When an O atom (of a hydroxyl; neighbours Ga at 1.87 Å (which has 4 O), In at 2.19 Å (6 O), In at 2.60 Å (5 O); H at 0.993 Å; 0.99 Å from the defect) at interstitial H (charge +1; as a hydroxyl; nearest metals Ga at 2.3 Å, Ga at 2.6 Å, In at 2.7 Å, Ga at 2.9 Å and Ga at 3.1 Å) in amorphous InGaZnO4 of low density (4.75 g/cm³) is calculated with DFT (r2SCAN) (remark: such values missed their lab check; a learned potential made the glass; includes a lasting rearrangement of the glass), the ¹⁷O QCC (C_Q) is -4.91 MHz and the EFG asymmetry parameter η is 0.79. When an O atom (bonded to 3 Ga; 2.40 Å from the defect) at an O vacancy holding two H (charge 0; as two H on metals; the missing O was bonded to 3 Ga; nearest metals Ga at 1.6 Å, Ga at 1.8 Å, Ga at 2.7 Å, Ga at 2.8 Å and Ga at 3.4 Å) in amorphous Ga2O3 is calculated with DFT (r2SCAN) (remark: such values missed their lab check; a learned potential made the glass), the ¹⁷O QCC (C_Q) is 5.87 MHz and the EFG asymmetry parameter η is 0.18. When an O atom (bonded to 2 In and 2 Zn; 2.34 Å from the defect) at an O vacancy holding two H (charge 0; as two H on metals; the missing O was bonded to 3 In and 1 Zn; nearest metals In at 2.1 Å, Zn at 2.3 Å, In at 2.5 Å, In at 2.6 Å and Zn at 3.4 Å) in a-In–Ga–Zn–O with cation ratio In:Ga:Zn = 1:1:2 is calculated with DFT (r2SCAN) (remark: such values missed their lab check; a learned potential made the glass; includes a lasting rearrangement of the glass), the ¹⁷O QCC (C_Q) is 2.67 MHz and the EFG asymmetry parameter η is 0.36. When an O atom (bonded to 1 In and 3 Zn; 2.93 Å from the defect) at an O vacancy (charge 0; the missing O was bonded to 1 In, 2 Ga and 1 Zn; nearest metals Ga at 1.6 Å, In at 1.7 Å, Ga at 2.1 Å, Zn at 2.5 Å and Zn at 3.6 Å) in amorphous In-Ga-Zn oxide (In:Ga:Zn = 1:2:1) is calculated with HSE06 on r2SCAN geometries (remark: such values missed their lab check; a learned potential made the glass), the ¹⁷O QCC (C_Q) is 1.89 MHz.